Calculated properties

Formula; Space group; System; Theory; Remark; Result
bare CoSi2(111), ending in a Si-Co-Si trilayer; -; "C atom (bonded to H and 2 C; one of 3 alike) of intact adsorbed NiCp2, coverage 0.91 per nm²"; r2SCAN ΔSCF on r2SCAN+rVV10 geometries; "its lab check passed, but had no case like this; partly dissociated, with a bond stretched by over 18%"; C 1s core-level binding energy (CLBE, Fermi-level reference, aligned to one measured peak) 283.76 eV
ZrC; Fm-3m, #225; sheared along [1-10] on (110), cell otherwise free to relax; r²SCAN; past the first instability in r2SCAN; volumetric strain at a shear strain of 35% 14.0 %
unpassivated, adsorbate-free Ge(001) surface, 2×1; -; "reaction Si2Cl6(g) → Si2Cl5* + Cl* (dissociative adsorption; the two halves go to facing atoms of two dimer rows) at whichever two nearby dimer atoms give the lowest path (bare Ge and bare Ge), 2.56 nm² supercell"; rev-vdW-DF2//r2SCAN+rVV10; not checked against measurements; "E_ads of the unreacted molecule (negative = bound) -0.59 eV; reaction energy ΔE, separated reactants → product -1.29 eV; reaction energy at the most stable site found, from separated reactants to product -1.69 eV"
C2H4 on hydroxylated β-Ga2O3(010) with 5.8 nm⁻² terminal and 5.8 nm⁻² bridging OH; -; molecular adsorbate, areal density 0.73 nm⁻²; r2SCAN+rVV10; -; "closest nonbonded contact between adsorbate H and surface Ga 2.66 Å; largest change in d(C–H) from the free to the adsorbed molecule 0.004 Å; largest C-C bond length change upon adsorption 0.003 Å"
zinc-blende SiGe; F-43m, #216; palladium incorporated on the silicon sublattice (Pd(Si)), an ordered alloy, charge -1, spin 1/2, about C1 symmetry, nucleus: Ge with 3 Si at 2.38 to 2.41 Å and 1 Pd at 2.42 Å, 2.42 Å from the atom with the most spin; PBEsol on HSE06 geometries; "not the lowest state that a search found; the ground state is unsure; sensitive to the k-mesh"; atomic spin population (Voronoi partitioning) 0.092 electrons
hydroxylated Al2O3(0001) of the α phase, with 15.3 bridging OH groups per nm²; -; reaction O-H* + GeF4 → O-GeF3* + HF (first ligand exchange), cell area 1.37 nm²; rev-vdW-DF2//r2SCAN+rVV10; "r2SCAN+rVV10 missed its lab check on barriers; the path ends above the lowest product, and the step's own rise may be far lower"; overall kinetic barrier (largest E_later − E_earlier over all pairs of states, counting desorption) 1.07 eV
a-ZrSiO4; -; one Ar atom, at one cell's bottleneck, in a ring of 3 Zr, 3 Si and 6 O atoms, centred 0.77 Å from the nearest atom of the undisturbed glass, closest contact Ar to O 2.54 Å; r2SCAN on r2SCAN+rVV10 geometries; "not checked against measurements; a learned potential made the glass; bonds of the glass change"; "permeation barrier (highest point on the lowest-barrier path through the glass, relative to the free gas) 4.17 eV; migration energy E_m (deepest site to the peak of the lowest-barrier path across the glass) 3.42 eV"
H in place of one Mo atom 2.4 Å below the Si-terminated hexagonal MoSi2(10-11) surface; -; H sits at the side of the vacancy, whose formation is included; BEEF-vdW on rescaled rev-vdW-DF2 geometries; the same calculation in rev-vdW-DF2 missed its lab check on pure metals; "replacement energy of Mo by H, with ½ H2(g) as the H source and solid Mo as the Mo reservoir 3.31 eV; ΔE_seg (this site minus the equivalent site at 4.6 Å depth) -0.47 eV"
perovskite-type CaTiO3/CaHfO3 superlattice with (111) interfaces; -; 2 cation layers alternating with 2, unstressed Pc phase; r2SCAN+rVV10; not checked against measurements; "normalized projection of the VBM onto O atoms 0.93; Ti character of the CBM 0.84; Hf character of the CBM 0.07; O character of the CBM 0.07"
ZnO(0001) (wurtzite, hydroxylated, 5.6 bridging OH/nm²); -; "surface Zn atom (bonded to H and 3 O; 1.4 Å below the adsorbate-free surface's top heavy atom) beside intact adsorbed trisilylamine, surface concentration Γ = 0.92 nm⁻²"; HSE06 ΔSCF on r2SCAN+rVV10 geometries; "its lab check passed, but had no case like this; the slab has an unscreened polarization field; the slab's own field lowers the top's lines by roughly 0.2 eV against the substrate's; at best metastable, as a reacted form is lower; a bond of the surface opens"; Zn 2p3/2 relative binding energy (substrate line set to zero) 0.39 eV
Mo in place of one Ti atom 4.5 Å below the Si-terminated C49-TiSi2(021) surface; -; axes a < c < b; r2SCAN+rVV10 on rescaled rev-vdW-DF2 geometries; "the same calculation in rev-vdW-DF2 missed its lab check on pure metals; the real surface would probably be partly covered by its own adatoms"; substitution energy of Mo for Ti relative to bulk Mo and bulk Ti 1.07 eV
substitutional indium (In_Hf) near the interface in an amorphous HfO2-on-InGaZn4O7 stack, both layers amorphous; -; distance to interface 2 = 6.0 Å, in a-HfO2, O coordination number 6; HSE06; one site in one model; "net spin magnetic moment in charge state +1 0.00 μB; shortest bond length of the In atom, to O, charge state +1 2.015 Å; net atomic charge on the In atom from IAO population analysis, charge state +1 1.16 e"
amorphous ternary oxide containing gallium and zinc in a mole ratio of 2 to 1; -; "Ga atom (bonded to 4 O; 2.41 Å from the defect) at interstitial H (charge +1; as a hydroxyl; nearest metals Ga at 2.4 Å, Zn at 2.4 Å, Ga at 2.6 Å, Ga at 3.1 Å and Ga at 3.3 Å)"; r²SCAN; "not checked against measurements; a learned potential made the glass; without the cell's charged background, about 0.2 eV higher per unit of positive charge; with the core hole its sign may differ"; "Ga 1s BE shift (initial state only) vs. mean Ga BE of the defect-free film 0.33 eV; initial-state gallium 1s core-electron binding energy minus that of the same atom without the defect 0.31 eV"
O vacancy with added 2 H near the interface of SiO2 on relaxed Si0.5Ge0.5(001); -; distance from interface 1 into the amorphous SiO2: 0.0 Å; r²SCAN; "one site in one model; not checked against measurements"; "E_B (positive = exothermic binding) from 2 atomic H, same charge 0 on both sides of the reaction 4.64 eV; binding energy relative to 2 free H atoms (positive if bound), Fermi level at the VBM of Si0.5Ge0.5 4.64 eV; E_bind (positive = bound) referenced to 2 H atoms in vacuum, E_F = (E_VBM + E_CBM)/2 of Si0.5Ge0.5 4.64 eV; binding energy of 2 H atoms with respect to free atoms, positive for bound, Fermi level at the Si0.5Ge0.5 conduction-band edge 4.64 eV"
OH-terminated amorphous SiO2 (4.1 OH nm⁻²); -; "reaction O-H* + O-GeMe3* → (O)2GeMe2* + CH4 (later ligand exchange; following O-H* + GeMe4 → O-GeMe3* + CH4; the grafted Ge is bonded to one O of the surface), cell area 1.45 nm²"; HSE06-D3(BJ)//r2SCAN+rVV10; one patch of a glass that a learned potential made; "calculated E_gap (thin slab, incl. surface states, before reaction) 6.65 eV; top of the slab's occupied states referenced to vacuum before the step -8.02 eV; E_LUMO of the slab vs. vacuum (before the step) -1.37 eV; calculated E_gap (thin slab, incl. surface states, TS) 5.53 eV; calculated post-reaction bandgap of the thin slab with surface states included and any volatile product desorbed 6.92 eV; highest occupied orbital energy E_HOMO of the reacted slab (vacuum level at zero, any gaseous product desorbed) -8.26 eV"
As on Ga's site with added H near the interface of Al2O3 on cation-terminated In0.5Ga0.5As(001); -; 9.3 Å into the In0.5Ga0.5As from interface 2, the lower cation-terminated (001) face of In0.5Ga0.5As against Al2O3; HSE06; "one site in one model; this method missed its lab check"; isotropic HFCC (75As) of the atom with the largest spin population, charge state 0 224.6 MHz